Calculated properties

formula & symmetry & functional & cell volume per atom [Å³/atom] \\
\hline
tetragonal Mn$_4$YGe$_6$ & I$\bar{4}$2m, tetragonal & r²SCAN & 16.7 \\